DFT results

Calculations on As substituting for O (site 1 of 3) in BaTiV2O8 (C2/m) (1 in 32) with DFT (r2SCAN) yield a net spin magnetic moment per cell of 0.985 μB and a maximum local spin moment of 0.184 μB.
Calculations on the As_Se defect in a sheet of Sn3S4Se2 (25% As doping) with PBEsol+D3 (remark: doubtful) yield a net spin magnetic moment per cell of 0.319 μB and a maximum local spin moment of 0.053 μB.
With r²SCAN+rVV10, we obtain for the v_Lu^0 defect in calcium lutetium oxide CaLu2O4 (Fd-3m, No. 227) (28-atom simulation cell) a net spin magnetic moment per cell of 3 μB and a maximum local spin moment of 0.445 μB.
Calculations on the Zn_Ga defect in ordered AgGa0.5Al0.5O2 (I-4, No. 82) (1-in-4 replacement) with vdW-DF-cx+U (remark: doubtful: a missing or small moment may come from starting with too little spin, or none) yield a net spin magnetic moment per cell of 0.001 μB and a maximum local spin moment of 0.000 μB.
With r²SCAN+D3(BJ), we obtain for the I_Se defect (site 1 of 2) in ordered MoS1.5Se0.5 (R3m, No. 160) (1-in-6 replacement) (remark: doubtful: the moment doesn't fit the electron count, so bands are partly filled on this k-mesh) a net spin magnetic moment per cell of 0.625 μB and a maximum local spin moment of 0.110 μB.
With HISS, we obtain for the Va_S^0 defect (site 3 of 6) in MoVS3Se (P3m1, No. 156) (36-atom simulation cell) (remark: doubtful: the run may have ended in a false, metastable or unconverged electronic or spin state) a net spin magnetic moment per cell of 4.143 μB and a maximum local spin moment of 1.185 μB.
Calculations on the Br_S defect in rubidium gold zinc sulfide RbAuZnS2 (C2/m, No. 12) (1-in-12 replacement) with DFT (r2SCAN) yield a net spin magnetic moment per cell of 1 μB and a maximum local spin moment of 0.192 μB.
Calculations on the Mn_Pt defect in Pt-In compound Pt3In7 (Im-3m, No. 229) (1-in-12 replacement) with DFT (PBEsol) (remark: doubtful) yield a net spin magnetic moment per cell of 2.86 μB.
With vdW-DF2, we obtain for Ta substituting for Mo (site 2 of 2) in Ca3MoO6 (R-3) (1 in 4) a net spin magnetic moment per cell of 0.999 μB and a maximum local spin moment of 0.110 μB.
Calculations on the Te_W^0 defect (site 2 of 2) in W2CrSe4Te2 (P3m1, No. 156) (36-atom simulation cell) with SCAN (remark: doubtful: the moment doesn't fit the electron count, so bands are partly filled on this k-mesh) yield a net spin magnetic moment per cell of 11.53 μB and a maximum local spin moment of 3.113 μB.
Calculations on the Sn_Fe defect in rubidium lithium iron fluoride Rb2LiFeF6 (Fm-3m, No. 225) (1-in-4 replacement) with WC yield a net spin magnetic moment per cell of 14 μB and a maximum local spin moment of 3.950 μB.
Calculations on a neutral Sc vacancy in ScAsO3 (R3m) (35-atom cell) with DFT (PBEsol) (remark: doubtful: the moment doesn't fit the electron count, so bands are partly filled on this k-mesh) yield a net spin magnetic moment per cell of 0.611 μB and a maximum local spin moment of 0.059 μB.
Calculations on the W_V defect (4-fold site) in magnesium vanadium oxide MgV4O10 (P-1, No. 2) (1-in-8 replacement) with vdW-DF-cx yield a net spin magnetic moment per cell of 5 μB and a maximum local spin moment of 1.290 μB.
Calculations on the Ru_Fe defect in iron germanide Fe3Ge (Pm-3m, No. 221) (1-in-24 replacement) with DFT (r2SCAN) (remark: doubtful) yield a net spin magnetic moment per cell of 61.09 μB.
Calculations on the Fe_Pt defect (site 2 of 2) in tin platinum sulfide SnPt4S10 (P-1, No. 2) (1-in-8 replacement) with N12 yield a net spin magnetic moment per cell of 1.998 μB and a maximum local spin moment of 1.640 μB.
Calculations on the B_C defect in MnC4N6 (P42/mnm, No. 136) (12.5% B doping) with DFT (r2SCAN) (remark: not the ground state) yield a net spin magnetic moment per cell of 9 μB and a maximum local spin moment of 4.330 μB.
Calculations on Hf substituting for Sr (9-fold site) in Ruddlesden–Popper Sr3Ti2O7 (I4/mmm) (8.33% Hf) with DFT (PBEsol) (remark: doubtful: the moment doesn't fit the electron count, so bands are partly filled on this k-mesh) yield a net spin magnetic moment per cell of 0.890 μB and a maximum local spin moment of 0.107 μB.
With r²SCAN+D3(BJ), we obtain for the P_O defect (site 4 of 4) in calcium copper tungsten oxide CaCuW2O8 (P-1, No. 2) (1-in-32 replacement) a net spin magnetic moment per cell of 3 μB and a maximum local spin moment of 0.684 μB.
With r²SCAN+rVV10, we obtain for the Ta_Se defect in beta-InSe (1-in-16 replacement) a net spin magnetic moment per cell of 0.971 μB and a maximum local spin moment of 0.431 μB.
Calculations on the Pt_Mo defect (site 1 of 2) in α-NiMoO4 (1-in-4 replacement) with r²SCAN+rVV10 yield a net spin magnetic moment per cell of 8 μB and a maximum local spin moment of 1.646 μB.
Calculations on a neutral Hf vacancy (site 2 of 2) in Hf3ZrO8 (C2/m) (36-atom cell) with DFT (r2SCAN) yield a net spin magnetic moment per cell of 4 μB and a maximum local spin moment of 0.828 μB.
With TM, we obtain for Cr substituting for Sn in rutile SnO2 (P42/mnm) (1 in 8) a net spin magnetic moment per cell of 2 μB and a maximum local spin moment of 1.943 μB.
Calculations on the Lu_Nb defect in copper niobium oxide Cu3Nb2O8 (P-1, No. 2) (1-in-4 replacement) with TASK (remark: not the ground state) yield a net spin magnetic moment per cell of 3.992 μB and a maximum local spin moment of 0.667 μB.
Calculations on the Al_Pb defect (site 1 of 2) in ordered K0.5Na0.5PbBr3 (R3, No. 146) (1-in-6 replacement) with DFT (LDA) (remark: doubtful: the moment doesn't fit the electron count, so bands are partly filled on this k-mesh) yield a net spin magnetic moment per cell of 0.778 μB and a maximum local spin moment of 0.413 μB.